Computed values

Calculations on In on Ga's site next to Mg on Ga's site in wurtzite GaN (space group P63mc) (charge 0, spin 1/2, about C1 symmetry, nucleus: Ga with 4 N at 1.92 to 1.95 Å, 5.05 Å from the atom with the most spin) with PBEsol on HSE06 geometries (remark: may not be the lowest state of this charge; the cell is far too small for this state; not a gapped ground state in this method; sensitive to the k-mesh) yield a quadrupole coupling eQVzz/h of ⁶⁹Ga of -8.88 MHz and a net spin on the atom (in its Voronoi cell) of 0.001 electrons.